First-principles data

Crystal & Space group & System & Method & Remark & Result \\
\hline
Bi2Te3 & R-3m & +1% biaxial strain in the (0001) plane & PBE+D3(BJ) & - & ΔE vs. the undeformed cell 1.282 meV/atom; mean in-plane stress σ$_∥$ (positive = tensile) 0.611 GPa \\
Ga$_2$Ni$_3$Sn$_2$ & No. 8 & +2% uniaxial strain along [100] & MACE-MPA-0 (machine-learned potential) & - & ΔE vs. the undeformed cell 1.691 meV/atom; uniaxial normal stress (compression negative) 1.665 GPa \\
Al$_3$As$_2$P & No. 119 & -0.75% uniaxial strain along [100] & RPBE & - & ΔE vs. the undeformed cell 0.458 meV/atom; uniaxial normal stress (compression negative) -0.838 GPa \\
Ti3Nb2N5 & R-3m & -0.8% biaxial strain in the (10-10) plane & PET-OMAD-S (machine-learned potential) & - & ΔE vs. the undeformed cell 1.913 meV/atom; mean in-plane stress σ$_∥$ (positive = tensile) -3.946 GPa \\
ordered Mg$_{0.2}$Cd$_{0.8}$Ag & No. 123 & -3% biaxial strain in the (110) plane, other dimensions held & PET-OMAD-S (machine-learned potential) & - & ΔE vs. the undeformed cell 22.88 meV/atom; mean in-plane stress σ$_∥$ (positive = tensile) -7.479 GPa \\
GaSb & - & +1.5% biaxial strain in the (001) plane & PW91 & - & ΔE vs. the undeformed cell 2.790 meV/atom; mean in-plane stress σ$_∥$ (positive = tensile) 1.095 GPa \\
CHfMo$_5$N$_5$ & No. 156 & -4.5% biaxial strain in the (11-20) plane, other dimensions held & PET-OMAD-S (machine-learned potential) & - & ΔE vs. the undeformed cell 116.3 meV/atom; mean in-plane stress σ$_∥$ (positive = tensile) -45.66 GPa \\
P$_2$S$_6$Sn & - & 2D sheet, +1% biaxial strain in its plane & SevenNet-l3i5 (machine-learned potential) & - & ΔE vs. the undeformed cell 0.931 meV/atom; mean in-plane 2D stress (positive = tensile) 0.403 N/m \\
Ba$_3$O$_9$SnTi$_2$ & No. 35 & +2.4% uniaxial strain along [010], other dimensions held & SevenNet-l3i5 (machine-learned potential) & - & ΔE vs. the undeformed cell 6.653 meV/atom; uniaxial normal stress (compression negative) 6.274 GPa \\
ordered WSe$_{1.5}$Te$_{0.5}$ & - & 2D sheet, +2.25% uniaxial strain in its plane, at right angles to a shortest lattice vector & DFT-PBE & - & ΔE vs. the undeformed cell 5.145 meV/atom; uniaxial stress (tension positive) 2.220 N/m \\
Al$_2$As$_4$Ga$_3$Sb & No. 160 & +2.4% biaxial strain in the (0001) plane, other dimensions held & DFT (LDA) & - & ΔE vs. the undeformed cell 13.66 meV/atom; mean in-plane stress σ$_∥$ (positive = tensile) 3.693 GPa \\
Mg2SSe & P-4m2 & -1% biaxial strain in the (001) plane & r²SCAN+rVV10 & - & ΔE vs. the undeformed cell 0.772 meV/atom; mean in-plane stress σ$_∥$ (positive = tensile) -0.521 GPa \\
epsilon-FeSi & P213 & +1.6% biaxial strain in the (001) plane & SevenNet-l3i5 (machine-learned potential) & - & ΔE vs. the undeformed cell 3.556 meV/atom; mean in-plane stress σ$_∥$ (positive = tensile) 3.211 GPa \\
GaSeTeTl & No. 5 & +2.25% shear strain between [100] and [010] & DFT-PBE & - & ΔE vs. the undeformed cell 0.342 meV/atom; shear stress 0.170 GPa \\
rock-salt HNa & - & -2.25% biaxial strain in the (001) plane, other dimensions held & DFT-PBE & - & ΔE vs. the undeformed cell 3.179 meV/atom; mean in-plane stress σ$_∥$ (positive = tensile) -1.804 GPa \\
Cu$_2$O & No. 224 & +1.5% uniaxial strain along [001], other dimensions held & PBE+D3(BJ) & - & ΔE vs. the undeformed cell 0.969 meV/atom; uniaxial normal stress (compression negative) 1.906 GPa \\
AgCl$_8$CuSc$_2$ & No. 81 & +3% biaxial strain in the (110) plane & SevenNet-l3i5 (machine-learned potential) & - & ΔE vs. the undeformed cell 1.241 meV/atom; mean in-plane stress σ$_∥$ (positive = tensile) 0.234 GPa \\
2H-Se$_2$W & - & +1% uniaxial strain along [11-20] & PBE+D3(BJ) & - & ΔE vs. the undeformed cell 1.119 meV/atom; uniaxial normal stress (compression negative) 1.842 GPa \\
ordered Si$_{0.5}$Ge$_{0.25}$Sn$_{0.25}$ & No. 6 & +1.5% biaxial strain in the (010) plane & GFN1-xTB (tight binding) & - & ΔE vs. the undeformed cell 3.722 meV/atom; mean in-plane stress σ$_∥$ (positive = tensile) 1.636 GPa \\
SiGe & Cm & -1.2% uniaxial strain along [010] & Tersoff (force field) & - & ΔE vs. the undeformed cell 1.367 meV/atom; uniaxial normal stress (compression negative) -1.715 GPa \\
monoclinic InGaO3 & C2/m & -1.5% uniaxial strain along [010] & PBE+D4 & - & ΔE vs. the undeformed cell 1.932 meV/atom; uniaxial normal stress (compression negative) -3.277 GPa \\
Ti3VSi4 & Pmmm & -2.4% uniaxial strain along [100] & PET-OMat-S (machine-learned potential) & - & ΔE vs. the undeformed cell 3.754 meV/atom; uniaxial normal stress (compression negative) -3.445 GPa \\
Cs$_4$I$_3$PSn & No. 187 & +0.5% uniaxial strain along [0001] & PBE+D3 & doubtful & ΔE vs. the undeformed cell 0.194 meV/atom \\
ordered GaP$_{0.4}$As$_{0.6}$ & No. 160 & -4.5% biaxial strain in the (0001) plane, other dimensions held & PET-OMAD-S (machine-learned potential) & - & ΔE vs. the undeformed cell 53.88 meV/atom; mean in-plane stress σ$_∥$ (positive = tensile) -9.819 GPa \\